Computed values

## HfSc5Rh4In6 in Amm2
PET-OMat-S (machine-learned potential) results
polycrystalline shear modulus in the Voigt-Reuss-Hill approximation: 44.01 GPa
E_Hill: 113.8 GPa
maximum zone-centre phonon frequency ω_max of the modelled cell: 251.2 cm^-1
energy of mixing ΔE_mix (reference states: Hf3Rh2In3 and Sc3Rh2In3, both in space group P-62m): -5.479 meV per atom
Poisson's ratio (Voigt–Reuss–Hill average): 0.293
longitudinal sound speed in the polycrystalline material: 4.400 km s⁻¹

## MgGeN2 in P21/c
PBEsol results
polycrystalline shear modulus in the Voigt-Reuss-Hill approximation: 66.88 GPa
E_Hill: 173.2 GPa
Poisson's ratio (Voigt–Reuss–Hill average): 0.295
longitudinal sound speed in the polycrystalline material: 7.412 km s⁻¹
transverse sound velocity v_t of the polycrystalline aggregate: 3.999 km s⁻¹

## AgGe2As3 in Cc
PBEsol results
polycrystalline shear modulus in the Voigt-Reuss-Hill approximation: 25.00 GPa
E_Hill: 66.44 GPa
Poisson's ratio (Voigt–Reuss–Hill average): 0.329
longitudinal sound speed in the polycrystalline material: 4.186 km s⁻¹
transverse sound velocity v_t of the polycrystalline aggregate: 2.113 km s⁻¹
θ_D from the mean sound velocity: 245.8 K

## CaCu3Si3GeO12 in R-3
PBEsol results
polycrystalline shear modulus in the Voigt-Reuss-Hill approximation: 159.1 GPa
E_Hill: 393.8 GPa
maximum zone-centre phonon frequency ω_max of the modelled cell: 756.0 cm^-1
maximum atom-resolved spin moment: 0.621 μB
energy of mixing ΔE_mix (reference states: CaCu3Ge4O12 and CaCu3Si4O12, both in space group Im-3): 6.248 meV per atom
Poisson's ratio (Voigt–Reuss–Hill average): 0.238

## V2WB6 in P6/mmm
PBEsol results
polycrystalline shear modulus in the Voigt-Reuss-Hill approximation: 213.3 GPa
E_Hill: 522.0 GPa
elastic stiffness c11: 655.0 GPa
elastic stiffness c12: 148.5 GPa
elastic stiffness c13: 190.4 GPa
elastic stiffness c33: 481.6 GPa

## Ni3Au2CuSn6 in P-31m
SevenNet-l3i5 (machine-learned potential) results
polycrystalline shear modulus in the Voigt-Reuss-Hill approximation: 22.87 GPa
E_Hill: 63.23 GPa
elastic stiffness c11: 113.5 GPa
elastic stiffness c12: 82.81 GPa
elastic stiffness c13: 68.55 GPa
elastic stiffness c33: 142.8 GPa

## Ti4C2SnPb in P2/m
PET-MAD-S 1.6 (machine-learned potential) results
polycrystalline shear modulus in the Voigt-Reuss-Hill approximation: 74.06 GPa
E_Hill: 183.2 GPa
maximum zone-centre phonon frequency ω_max of the modelled cell: 596.5 cm^-1
energy of mixing ΔE_mix (reference states: Ti2CSn and Ti2CPb, both in space group R-3m): 3.377 meV per atom
Poisson's ratio (Voigt–Reuss–Hill average): 0.237
longitudinal sound speed in the polycrystalline material: 5.437 km s⁻¹

## CaY2O4 in Cmcm
r2SCAN results
polycrystalline shear modulus in the Voigt-Reuss-Hill approximation: 54.34 GPa
E_Hill: 143.2 GPa
Poisson's ratio (Voigt–Reuss–Hill average): 0.317
longitudinal sound speed in the polycrystalline material: 6.550 km s⁻¹
transverse sound velocity v_t of the polycrystalline aggregate: 3.388 km s⁻¹
θ_D from the mean sound velocity: 467.1 K

## Y6AsPSb4 in Cmmm
CHGNet 0.3.0 (machine-learned potential) results
polycrystalline shear modulus in the Voigt-Reuss-Hill approximation: 9.63 GPa
E_Hill: 27.16 GPa
energy of mixing ΔE_mix (reference states: Y3PSb2 and Y3AsSb2, both in space group I4/mmm): 0.054 meV per atom
Poisson's ratio (Voigt–Reuss–Hill average): 0.410
longitudinal sound speed in the polycrystalline material: 3.372 km s⁻¹
transverse sound velocity v_t of the polycrystalline aggregate: 1.317 km s⁻¹

## ZnGa2SnN4 in Pmm2
PBEsol results
polycrystalline shear modulus in the Voigt-Reuss-Hill approximation: 80.11 GPa
E_Hill: 206.2 GPa
Poisson's ratio (Voigt–Reuss–Hill average): 0.287
longitudinal sound speed in the polycrystalline material: 6.500 km s⁻¹
transverse sound velocity v_t of the polycrystalline aggregate: 3.553 km s⁻¹
θ_D from the mean sound velocity: 509.4 K

## Mg8Ag6Sn in R-3
MACE-MPA-0 (machine-learned potential) results
polycrystalline shear modulus in the Voigt-Reuss-Hill approximation: 21.16 GPa
E_Hill: 55.29 GPa
elastic stiffness c11: 73.93 GPa
elastic stiffness c12: 37.85 GPa
elastic stiffness c13: 27.65 GPa
elastic stiffness c33: 95.35 GPa

## Pd4Bi4Te3Se in R3
PET-MAD-S 1.6 (machine-learned potential) results
polycrystalline shear modulus in the Voigt-Reuss-Hill approximation: 27.85 GPa
E_Hill: 74.17 GPa
maximum zone-centre phonon frequency ω_max of the modelled cell: 162.4 cm^-1
energy of mixing ΔE_mix (reference states: PdBiSe and PdBiTe, both in space group P213): 6.909 meV per atom
Poisson's ratio (Voigt–Reuss–Hill average): 0.332
longitudinal sound speed in the polycrystalline material: 3.396 km s⁻¹

## Hf3PtAl3Ge2 in P-62m
SevenNet-0 (machine-learned potential) results
polycrystalline shear modulus in the Voigt-Reuss-Hill approximation: 23.60 GPa
E_Hill: 66.17 GPa
elastic stiffness c11: 138.0 GPa
elastic stiffness c12: 96.19 GPa
elastic stiffness c13: 98.65 GPa
elastic stiffness c33: 152.2 GPa

## Pt3Pd2Zn4 in P-3m1
PET-MAD-S 1.6 (machine-learned potential) results
polycrystalline shear modulus in the Voigt-Reuss-Hill approximation: 37.10 GPa
E_Hill: 103.2 GPa
elastic stiffness c11: 249.6 GPa
elastic stiffness c12: 134.0 GPa
elastic stiffness c13: 103.7 GPa
elastic stiffness c33: 241.3 GPa

## Ba4SrCaO6 in C2/m
rigid-ion Morse (force field) results
polycrystalline shear modulus in the Voigt-Reuss-Hill approximation: 34.29 GPa
E_Hill: 87.45 GPa
maximum zone-centre phonon frequency ω_max of the modelled cell: 457.1 cm^-1
energy of mixing ΔE_mix (reference states: Sr5CaO6 and Ba5CaO6, both in space group C2/m): 9.922 meV per atom
Poisson's ratio (Voigt–Reuss–Hill average): 0.275
longitudinal sound speed in the polycrystalline material: 4.413 km s⁻¹

## Ta5Ru7 in P-3m1
PET-OMat-S (machine-learned potential) results
polycrystalline shear modulus in the Voigt-Reuss-Hill approximation: 63.16 GPa
E_Hill: 174.6 GPa
elastic stiffness c11: 362.8 GPa
elastic stiffness c12: 188.8 GPa
elastic stiffness c13: 188.9 GPa
elastic stiffness c33: 357.9 GPa

## Ti3MoCu2 in P4/mmm
EAM (force field) results
remark: doubtful: it relaxed to a cell whose proportions differ from the given one's by over 8%
polycrystalline shear modulus in the Voigt-Reuss-Hill approximation: 52.72 GPa
E_Hill: 139.0 GPa
elastic stiffness c11: 168.7 GPa
elastic stiffness c12: 108.0 GPa
elastic stiffness c13: 109.7 GPa
elastic stiffness c33: 153.6 GPa

## Y16Sc3Al5O36 in P1
MACE-MPA-0+D3(BJ) (machine-learned potential) results
polycrystalline shear modulus in the Voigt-Reuss-Hill approximation: 55.42 GPa
E_Hill: 143.8 GPa
maximum zone-centre phonon frequency ω_max of the modelled cell: 857.8 cm^-1
energy of mixing ΔE_mix (reference states: Y4Al2O9 and Y4Sc2O9, both in space group P21/c): 14.83 meV per atom
Poisson's ratio (Voigt–Reuss–Hill average): 0.297
longitudinal sound speed in the polycrystalline material: 6.573 km s⁻¹

## NaSr2Pb2B3N6 in Fmmm
PBEsol results
polycrystalline shear modulus in the Voigt-Reuss-Hill approximation: 41.10 GPa
E_Hill: 105.4 GPa
maximum zone-centre phonon frequency ω_max of the modelled cell: 1659 cm^-1
Poisson's ratio (Voigt–Reuss–Hill average): 0.282
longitudinal sound speed in the polycrystalline material: 4.863 km s⁻¹
transverse sound velocity v_t of the polycrystalline aggregate: 2.679 km s⁻¹

## W4CoCuAl10 in Pmmm
PET-OMat-S (machine-learned potential) results
polycrystalline shear modulus in the Voigt-Reuss-Hill approximation: 93.71 GPa
E_Hill: 232.4 GPa
Poisson's ratio (Voigt–Reuss–Hill average): 0.240

## Nb4Fe2NiPtSn4 in I-4
HSE06 results
polycrystalline shear modulus in the Voigt-Reuss-Hill approximation: 78.22 GPa
E_Hill: 204.2 GPa
energy of mixing ΔE_mix (reference states: Nb2FePtSn2 and Nb2FeNiSn2, both in space group I-42d): 6.357 meV per atom
Poisson's ratio (Voigt–Reuss–Hill average): 0.305
longitudinal sound speed in the polycrystalline material: 5.471 km s⁻¹
transverse sound velocity v_t of the polycrystalline aggregate: 2.895 km s⁻¹

## W2Ir3RhAl2 in I4mm
PET-MAD-S 1.6 (machine-learned potential) results
polycrystalline shear modulus in the Voigt-Reuss-Hill approximation: 144.8 GPa
E_Hill: 359.0 GPa
maximum zone-centre phonon frequency ω_max of the modelled cell: 376.6 cm^-1
energy of mixing ΔE_mix (reference states: WRh2Al and WIr2Al, both in space group P4/mmm): -6.795 meV per atom
Poisson's ratio (Voigt–Reuss–Hill average): 0.240
longitudinal sound speed in the polycrystalline material: 5.124 km s⁻¹

## Si2Ge in P4_32_12
GFN1-xTB (tight binding) results
polycrystalline shear modulus in the Voigt-Reuss-Hill approximation: 38.54 GPa
E_Hill: 95.27 GPa
elastic stiffness c11: 146.3 GPa
elastic stiffness c12: 30.80 GPa
elastic stiffness c13: 32.73 GPa
elastic stiffness c33: 78.00 GPa

## Ba3In2Ge2 in Immm
PET-MAD-S 1.6 (machine-learned potential) results
polycrystalline shear modulus in the Voigt-Reuss-Hill approximation: 19.96 GPa
E_Hill: 49.99 GPa
Poisson's ratio (Voigt–Reuss–Hill average): 0.252
longitudinal sound speed in the polycrystalline material: 3.325 km s⁻¹
transverse sound velocity v_t of the polycrystalline aggregate: 1.914 km s⁻¹
θ_D from the mean sound velocity: 194.8 K